Computed values

trigonal In5GaSb6 (No. 156) by PBE → density 5.365 g/cm³, mean distance to the nearest neighbour 2.826 Å, lattice constant a 4.631 Å, lattice constant c 22.90 Å, mean distance from the Sb site to its 4 nearest neighbours 2.846 Å